Simulation summary

D019 AlZr₃ / r2SCAN meta-GGA / theoretical density: 5.923 g/cm3 / average distance from each atom to its closest neighbor: 3.015 Å / a-axis lattice constant: 6.203 Å / c-axis lattice parameter: 5.059 Å / mean bond length between the Al site and its 12 nearest neighbours: 3.084 Å; vs experiment: AlZr3 (Pm-3m): density 5.971 g/cm³ (X-ray density)
TiSiO₄ [Pmma, no. 51] / DFT (PBE) / theoretical density: 1.864 g/cm3 / average distance from each atom to its closest neighbor: 1.687 Å
Ge₂Ga₂Se₅ [P-3m1, no. 164] / rev-vdW-DF2 / theoretical density: 5.641 g/cm3 / average distance from each atom to its closest neighbor: 2.654 Å / a-axis lattice constant: 3.835 Å / c-axis lattice parameter: 15.71 Å / d_avg (Se site to first-shell neighbours): 2.730 Å
AuAg2Sn [Amm2] / DFT (PBE) / theoretical density: 11.33 g/cm3 / average distance from each atom to its closest neighbor: 2.972 Å / a-axis lattice constant: 4.888 Å / lattice parameter b: 6.141 Å / c-axis lattice parameter: 10.38 Å / mean bond length between the Ag site and its 12 nearest neighbours: 3.017 Å
ZrPtSi [F-43m], -1.5% biaxial strain in the (001) plane / DFT (PBE) / theoretical density: 9.202 g/cm3 / average distance from each atom to its closest neighbor: 2.642 Å / minimum first-shell distance around Si: 2.642 Å / largest Si–ligand distance in the first coordination shell: 2.642 Å / ε_zz (z normal to the (001) plane): 1.730 %
ScYSi₂O₇ [C2, no. 5] / r2SCAN meta-GGA / theoretical density: 3.738 g/cm3 / average distance from each atom to its closest neighbor: 1.726 Å / a-axis lattice constant: 6.720 Å / lattice parameter b: 8.694 Å / c-axis lattice parameter: 4.690 Å / conventional unit cell angle β: 101.7 deg
NbHfCN [P2₁/m, no. 11] / r2SCAN meta-GGA / theoretical density: 10.70 g/cm3 / average distance from each atom to its closest neighbor: 2.222 Å
Al₃Cu₂Ir [Fmm2, no. 42] / DFT (PBEsol) / theoretical density: 8.016 g/cm3 / average distance from each atom to its closest neighbor: 2.463 Å / a-axis lattice constant: 4.672 Å / lattice parameter b: 9.304 Å / c-axis lattice parameter: 7.630 Å / mean bond length between the Ir site and its 13 nearest neighbours: 2.770 Å